Calculated properties

| crystal | space group | system | method | remark | result |
|---|---|---|---|---|---|
| diamond cubic Si | Fd-3m | Ga on Si's site next to interstitial C, charge 0, spin 1/2, about C2v symmetry, nucleus: Si with 1 C at 1.82 Å and 3 Si at 2.33 to 2.46 Å, 1.82 Å from the atom with the most spin, mean of 2 alike | r²SCAN on HSE06 geometries | - | net spin on the atom (in its Voronoi cell) 0.006 electrons |
| 4H-carborundum | - | B_C-O_C complex, 4H polytype, charge 0, spin 1/2, on the hexagonal site of C and the quasi-cubic site of C, about Cs symmetry, nucleus: Si with 4 C at 1.88 to 1.89 Å, 2.91 Å from the atom with the most spin | hybrid DFT (HSE06) | - | net spin on the atom (in its Voronoi cell) 0.029 electrons; net s spin on the atom (in its PAW sphere) 0.002 electrons; net p spin on the atom (in its PAW sphere) 0.004 electrons; net d spin on the atom (in its PAW sphere) 0.007 electrons |
| disilicon dinitride oxide | Cmc21 | B_Si-V_N complex, charge -1, spin 1/2, about C1 symmetry, nucleus: Si with 1 O at 1.64 Å and 3 N at 1.71 to 1.75 Å, 4.84 Å from the atom with the most spin | DD-PBE0 on HSE06 geometries | this charge is never the stable one | net spin on the atom (in its Voronoi cell) 0.011 electrons |
| β-trisilicon tetranitride | P63/m | C_N-V_N complex, charge +1, spin 1/2, on the N site with 3 Si at a mean 1.74 Å and the N site with 3 Si at a mean 1.74 Å, about C1 symmetry, nucleus: Si with 3 N at 1.73 to 1.75 Å and 1 C at 1.82 Å, 1.82 Å from the atom with the most spin | PBEsol on HSE06 geometries | this charge is never the stable one | net spin on the atom (in its Voronoi cell) 0.019 electrons |
| baddeleyite-type hafnium dioxide | - | F_i-H_i complex, charge +1, spin 1/2, about C1 symmetry, nucleus: F with 2 O at 2.12 to 2.29 Å and 3 Hf at 2.22 to 2.48 Å, part of the defect, 2.12 Å from the atom with the most spin | r²SCAN on HSE06 geometries | - | net spin on the atom (in its Voronoi cell) 0.083 electrons |
| α-quartz SiO2 | P3221 | C on O's site, charge +1, spin 1/2, about C1 symmetry, nucleus: Si with 3 O at 1.58 to 1.86 Å and 1 C at 1.84 Å, part of the defect, 1.84 Å from the atom with the most spin | r²SCAN on HSE06 geometries | this charge is never the stable one | net spin on the atom (in its Voronoi cell) 0.016 electrons |
| aluminium nitride | - | Ge_N, charge +1, spin 1, about Cs symmetry, nucleus: Al with 4 N at 1.86 to 1.93 Å, 4.71 Å from the atom with the most spin, mean of 2 alike | hybrid DFT (HSE06) | - | net spin on the atom (in its Voronoi cell) 0.008 electrons; net s spin on the atom (in its PAW sphere) 0.001 electrons; net p spin on the atom (in its PAW sphere) 0.004 electrons; net d spin on the atom (in its PAW sphere) 0.002 electrons |